## GaAl2N3 in P3m1, No. 156, V_{N}^× (site 5 of 6), 48-atom cell
DFT-PBEsol results
mean outward relaxation of the nearest neighbours around the defect: -0.037 angstrom
maximum host-atom displacement: 0.083 angstrom

## ordered Sn0.125Ge0.125Si0.75 in R3m, No. 160, V_{Ge}^×, 32-atom cell
DFT-r2SCAN results
mean outward relaxation of the nearest neighbours around the defect: -0.369 angstrom
maximum host-atom displacement: 1.222 angstrom

## YScAlN3 in P1, No. 1, V_{N}^× (next to 3 Al, 2 Sc and 1 Y), 24-atom cell
DFT-r2SCAN results
mean outward relaxation of the nearest neighbours around the defect: 0.081 angstrom
maximum host-atom displacement: 0.160 angstrom

## IrPt in R-3m, No. 166, V_{Pt}^×, 32-atom cell
DFT-r2SCAN results
mean outward relaxation of the nearest neighbours around the defect: -0.057 angstrom
maximum host-atom displacement: 0.107 angstrom